Task: estimate the LAK on r²SCAN geometries result for an In atom (bonded to 6 O at 2.14 to 2.29 Å) in amorphous InGaZnO4 of low density (5.24 g/cm³) (defect-free, quenched sample 6) (remark: such values missed their lab check, which had only other elements; a learned potential made the glass).
Answer: ¹¹⁵In C_Q 98 MHz